Simulation summary

1. calcium hafnium vanadium oxide CaHfV2O8 (I-4m2): PBE+U formation energy -3.01 eV/atom
2. indium gallium aluminum arsenide In2GaAlAs4 (Cm), on the lattice of In2GaAlSb4: PBEsol calculated bandgap 0.00 eV